First-principles data

HSEsol gives InNaRb₂I₂Cl₂ (P2/m, No. 10) (remark: doubtful: the cell and its end members may not have kept one structure) a Rb₂NaInI₄–Rb₂NaInCl₄ mixing energy (P2/m endmembers as reference) of 40.27 meV/atom.

r²SCAN predicts that InNaRb₂I₃Cl (Pm, No. 6) (remark: doubtful: the cell and its end members may not have kept one structure) has a Rb₂NaInI₄–Rb₂NaInCl₄ mixing energy (P2/m endmembers as reference) of 19.32 meV/atom.